Compound, System, Functional, Remark, Mean length of the stretching bonds [Å]
amorphous SiO2 with a surface OH density of 4.1 nm⁻², "band of the C-C stretch of CH2 bonded to C and N (mixed with the Si-O stretch of OH bonded to Si; one mode per cell) at the reacting site after the step O-H* + SiMe3(NC4H8) → O-SiMe2(NC4H8)* + CH4, simulation cell of 1.5 nm²", rev-vdW-DF2, "one small patch, and a learned potential made the glass; the product may have lower forms", 1.528